Calculated properties

Q: What does PBEsol give for FrCsRhF5 (space group Pmmm) (remark: doubtful: the cell and its end members may not have kept one structure)?
A: The energy of mixing from Fr2RhF5 and Cs2RhF5 in the P4/mmm structure is 0.028 meV/atom.